First-principles data

a collision-limit estimate on ωB97M-V//PBE0-D3(BJ) predicts that the gas-phase reaction InCl2(NHEt) → InCl2 + NHEt (remark: not checked against measurements) has a log₁₀ of the upper-bound high-pressure-limit rate coefficient in s⁻¹ at 200 °C of -9.6, a log₁₀ of the upper-bound high-pressure-limit rate coefficient in s⁻¹ at 300 °C of -4.5 and a log₁₀ of the upper-bound high-pressure-limit rate coefficient in s⁻¹ at 400 °C of -1.0.
scalar-relativistic PBE0 gives the He + Cr system (two neutral atoms in free space) (lowest electronic state found, relative to the separate atoms) (remark: not checked against measurements) an interaction potential at an internuclear distance of 0.25 Å of 741.6 eV, an interaction potential at an internuclear distance of 0.3 Å of 492.8 eV, an interaction potential at an internuclear distance of 0.35 Å of 337.0 eV, an interaction potential at an internuclear distance of 0.4 Å of 236.9 eV, an interaction potential at an internuclear distance of 0.45 Å of 171.2 eV and an interaction potential at an internuclear distance of 0.5 Å of 127.0 eV.
HSE06 on r²SCAN geometries gives a Ga atom (bonded to 5 O at 1.87 to 2.09 Å) in amorphous GaZnO_x (Ga/Zn = 5/1) (defect-free, quenched sample 1) (remark: such values missed their lab check; a learned potential made the glass) a C_Q (e²qQ/h) of ⁷¹Ga of -25.3 MHz.
rev-vdW-DF2//r²SCAN+rVV10 gives benzotriazole adsorbed on amorphous HfO2 with 6.7 OH per nm² (coverage 0.84 per nm², intact) (remark: not checked against measurements; one small patch, and a learned potential made the glass) an adsorbate binding energy Eb (more negative = stronger binding) of -1.34 eV.
scalar-relativistic CCSD(T) predicts that an isolated pair of neutral He and I atoms (lowest electronic state found, head-on collision, by centre-of-mass energy) (remark: not checked against measurements) has a distance of closest approach at 1 eV of 1.987 Å, a distance of closest approach at 3 eV of 1.642 Å, a distance of closest approach at 10 eV of 1.268 Å, a distance of closest approach at 30 eV of 0.970 Å, a distance of closest approach at 100 eV of 0.699 Å and a distance of closest approach at 300 eV of 0.4748 Å.
harmonic transition-state theory on RPBE//rev-vdW-DF2 predicts that the reaction Si3H8* → SiH3SiH2SiH2* + H* on Mo/Si-terminated tetragonal MoSi2(110) (remark: an adsorbate has partly split; it probably has a faster way to split) has a log10(kf/s⁻¹) at 200 °C of 4.2, a log10(kf/s⁻¹) at 300 °C of 5.8 and a log10(kf/s⁻¹) at 400 °C of 7.0.
r²SCAN-D4//ωB97X-D3(BJ) predicts that the gas-phase dissociative electron attachment e⁻ + WCp2H → WCp2⁻ + H (remark: not checked against measurements) has a minimum energy thermochemically required for the reaction at 0 K of 2.68 eV.
r²SCAN+rVV10 on r²SCAN geometries predicts that an extra K atom in amorphous WO3 (Fermi level at mid-gap) (remark: not checked against measurements; a learned potential made the glass) has a charge state with the lowest formation energy of 1 e.
HSE06 + Boltzmann transport with a constant mean free path gives orthorhombic titanium diarsenide (TiAs₂) [Pnnm] (r2SCAN structure, axes c < a < b) (remark: the same calculation in r2SCAN missed its lab check; so anisotropic that a polycrystal's value can lie far from the mean) an apparent carrier concentration from the magnitude of the mean Hall coefficient at 295 K of 0.377 ×10²² cm⁻³ and a μH(295 K) per nm of mean free path of 2.35 cm²/Vs.
RPBE predicts that a Ga-vacancy complex in hexagonal close-packed elemental ruthenium (in the lowest form on its migration path) (remark: a rival form or path lies close; the same calculation in PBEsol missed its lab check) has a lowest principal value of the force dipole tensor (positive when it dilates the crystal) of -6.4 eV, an intermediate eigenvalue of the elastic dipole tensor (positive for lattice expansion) of -6.3 eV and a P1 (elastic dipole principal values ordered P1 ≥ P2 ≥ P3, positive for dilatation of the crystal) of -2.4 eV.
optB88-vdW//r²SCAN+rVV10 gives an inhibitor layer of benzotriazole (bound by benzotriazole → C6H5N3*) on clean W(110) surface (1.48 nm² cell) (remark: r2SCAN+rVV10 missed its lab check on layers' densities and losses; sensitive to the site) a θ_sat, until sites run out or further molecules gain over 2.0 eV less than the first of 2.0 molecules per nm².
DFT-r2SCAN gives one extra Rh atom in amorphous SiC:H containing 42% H (charge -1, mean over cells' lowest sites) (remark: the glass is a bond-switching model) a net magnetic moment (spin) of 0 μ_B.